{"formula": "Ni₃Ru₄", "sg": "I4/mmm", "xc": "SCAN", "density of states N(E) averaged over approximately E_F ± 0.2 eV [states/eV per atom]": 1.242}
{"formula": "Nb₃CP₂", "sg": "R32", "xc": "BLYP", "density of states N(E) averaged over approximately E_F ± 0.2 eV [states/eV per atom]": 0.734}